When regular O site near the interface between amorphous In₃GaZn₂O₈ and amorphous HfO₂ on top of it (0.4 Å into the amorphous HfO2 from interface 1, total charge +1, reaction: O-H → H on another O, sought towards the channel's middle) is calculated with HISS + transition-state theory with a kT/h prefactor (remark: one path at one site in one model; not checked against measurements), the log10 of the backward rate constant in s⁻¹, including ZPE correction, at 125 °C is 8.3 and the log10 of the backward rate constant in s⁻¹, including ZPE correction, at 400 °C is 10.4.
We ran HSE06 + transition-state theory with a kT/h prefactor on V_O defect in the interface region of a-HfO₂ on a-SiO₂ (1.2 Å into the amorphous HfO2 from interface 1, total charge 0, reaction: the O vacancy + H2 → 2 H on its cations) (remark: one path at one site in one model; the H2 is bound to the site; may include a change elsewhere in the stack; not checked against measurements) and found that its log10 of the backward rate constant in s⁻¹, including ZPE correction, at 125 °C is -11.4 and its log10 of the backward rate constant in s⁻¹, including ZPE correction, at 400 °C is -1.3.
When an N dangling bond (backed by two Si) near the interface of Si4O5N2 on Si(001) (4.6 Å into the amorphous Si4O5N2 from interface 2, total charge 0, reaction: N-H + H′2 → N-H′ + HH′) is calculated with RPBE + transition-state theory with a kT/h prefactor (remark: one path at one site in one model; not checked against measurements), the log10 of the backward rate constant in s⁻¹, including ZPE correction, at 125 °C is -23.4 and the log10 of the backward rate constant in s⁻¹, including ZPE correction, at 400 °C is -8.3.
We ran r2SCAN+rVV10 + transition-state theory with a kT/h prefactor on a Ge dangling bond backed by two Si and one Ge near the interface of SiO₂ on relaxed Si₀.₇₅Ge₀.₂₅(001) (1.4 Å into the Si0.75Ge0.25 from interface 1, total charge 0, reaction: Ge• + H2 → Ge-H + H) (remark: one path at one site in one model; the released atom ends up bonded, not free; the same calculation in HSE06 missed its lab check) and found that its log10 of the backward rate constant in s⁻¹, including ZPE correction, at 125 °C is 4.2 and its log10 of the backward rate constant in s⁻¹, including ZPE correction, at 400 °C is 8.0.
We ran HISS + transition-state theory with a kT/h prefactor on V_O defect in the interface region of a-HfO₂ on a-InGa₃Zn₂O₈ (0.2 Å into the amorphous HfO2 from interface 1, total charge +2, reaction: H in the O vacancy + H on a nearby anion → the vacancy + H2) (remark: one path at one site in one model; an end point may not be fully relaxed; the products have a lower arrangement; not checked against measurements) and found that its log10 of the backward rate constant in s⁻¹, including ZPE correction, at 125 °C is 7.0 and its log10 of the backward rate constant in s⁻¹, including ZPE correction, at 400 °C is 9.6.
When a near-interface V_O at the 4H-SiC(112̄0)/SiO₂ interface (0.0 Å into the amorphous SiO2 from interface 1, total charge 0, reaction: Si-Si + H2 → Si-H + H-Si) is calculated with r2SCAN + transition-state theory with a kT/h prefactor (remark: one path at one site in one model; may include a change elsewhere in the stack; not checked against measurements), the log10 of the backward rate constant in s⁻¹, including ZPE correction, at 125 °C is -8.4 and the log10 of the backward rate constant in s⁻¹, including ZPE correction, at 400 °C is 0.5.
When a dangling bond of Ge3≡Ge• type near the Ge(001)/GeO₂ interface (1.5 Å into the Ge from interface 2, total charge 0, reaction: Ge• + H2 → Ge-H + H) is calculated with LC-ωPBE + transition-state theory with a kT/h prefactor (remark: one path at one site in one model; the released atom ends up bonded, not free; not checked against measurements), the log10 of the backward rate constant in s⁻¹, including ZPE correction, at 125 °C is 9.7 and the log10 of the backward rate constant in s⁻¹, including ZPE correction, at 400 °C is 11.2.
When a regular Al-O bond near the interface of Al2O3 on As-terminated In0.5Ga0.5As(001) (1.0 Å into the amorphous Al2O3 from interface 1, the upper As-terminated (001) face of In0.5Ga0.5As against Al2O3, total charge 0, reaction: Al-O + H2O → Al-OH + H-O) is calculated with HISS + transition-state theory with a kT/h prefactor (remark: one path at one site in one model; the bonds that change differ from those named; not checked against measurements), the log10 of the backward rate constant in s⁻¹, including ZPE correction, at 125 °C is -22.3 and the log10 of the backward rate constant in s⁻¹, including ZPE correction, at 400 °C is -7.7.
We ran r2SCAN + transition-state theory with a kT/h prefactor on V_O defect in the interface region of a-HfO₂ on a-In₂O₃ (0.6 Å into the amorphous In2O3 from interface 1, total charge +2, reaction: H in the O vacancy + H on a nearby anion → the vacancy + H2) (remark: one path at one site in one model; not checked against measurements) and found that its log10 of the backward rate constant in s⁻¹, including ZPE correction, at 125 °C is 10.6 and its log10 of the backward rate constant in s⁻¹, including ZPE correction, at 400 °C is 11.8.
When an N dangling bond (backed by two Si) near the interface of Si₃N₄ on Si(001) (4.4 Å into the amorphous Si3N4 from interface 1, total charge 0, reaction: N• + H2 → N-H + H) is calculated with HISS + transition-state theory with a kT/h prefactor (remark: one path at one site in one model; the products have a lower arrangement; not checked against measurements), the log10 of the backward rate constant in s⁻¹, including ZPE correction, at 125 °C is 5.8 and the log10 of the backward rate constant in s⁻¹, including ZPE correction, at 400 °C is 8.9.
When O vacancy in the vicinity of the a-InGaZnO₄/a-SiO₂ interface (model no. 2) (1.8 Å into the amorphous SiO2 from interface 1, total charge +1, reaction: among the atoms of Si-H-Si, a step that breaks In-O, In-O, Zn-O, O-Si and Si-H and forms In-O, In-O, Si-Si and O-H) is calculated with r2SCAN + transition-state theory with a kT/h prefactor (remark: one path at one site in one model; a more direct path may be much lower; more than one step, with one saddle converged; the products have a lower arrangement; not checked against measurements), the log10 of the backward rate constant in s⁻¹, including ZPE correction, at 125 °C is -6.9 and the log10 of the backward rate constant in s⁻¹, including ZPE correction, at 400 °C is 1.4.
We ran HSE06 + transition-state theory with a kT/h prefactor on threefold-coordinated Si atom bonded to two Si and one O, close to the interface of HfO₂/SiO₂ on Si(001) (0.5 Å into the Si from interface 4, the lower (001) face of Si against SiO2, total charge 0, reaction: Si-H + NH3 → Si-NH2 + H2) (remark: one path at one site in one model; the products have a lower arrangement; not checked against measurements) and found that its log10 of the backward rate constant in s⁻¹, including ZPE correction, at 125 °C is 0.3 and its log10 of the backward rate constant in s⁻¹, including ZPE correction, at 400 °C is 5.7.